DD-PBE0 on HSE06 geometries run on rutile GeO2 in P42/mnm, Tc on Ge's site, charge +1, spin 1, about C2h symmetry, nucleus: Tc with 6 O at 1.91 to 1.94 Å, part of the defect and with the most spin (remark: transition-metal guests' couplings missed their lab check; the ground state is unsure; the orbital term is left out, and may be large) finished: A_iso(⁹⁹Tc) = -307 MHz, ⁹⁹Tc dipolar hyperfine constant b (A∥ = a + 2b) = 59.7 MHz
r²SCAN on HSE06 geometries run on wurtzite AlN in P63mc, Tc on Al's site, charge -1, spin 5/2, about C3v symmetry, nucleus: Tc with 4 N at 2.14 to 2.15 Å, part of the defect and with the most spin (remark: transition-metal guests' couplings missed their lab check; the orbital term is left out, and may be large) finished: A_iso(⁹⁹Tc) = -252 MHz, ⁹⁹Tc dipolar hyperfine constant b (A∥ = a + 2b) = 0.23 MHz
r²SCAN on HSE06 geometries run on monoclinic Ga2O3, Ga-site Tc, charge +1, spin 3/2, on the Ga site with 6 O at a mean 2.00 Å, about Cs symmetry, nucleus: Tc with 6 O at 1.97 to 2.05 Å, part of the defect and with the most spin (remark: transition-metal guests' couplings missed their lab check; the orbital term is left out, and may be large) finished: A_iso(⁹⁹Tc) = -334 MHz, ⁹⁹Tc dipolar hyperfine constant b (A∥ = a + 2b) = 3.63 MHz
r²SCAN on HSE06 geometries run on sapphire (Al2O3), Al-site Tc, charge +2, spin 1, about C1 symmetry, nucleus: Tc with 6 O at 1.85 to 1.99 Å, part of the defect and with the most spin (remark: transition-metal guests' couplings missed their lab check; the orbital term is left out, and may be large) finished: A_iso(⁹⁹Tc) = -331 MHz, ⁹⁹Tc dipolar hyperfine constant b (A∥ = a + 2b) = 57.4 MHz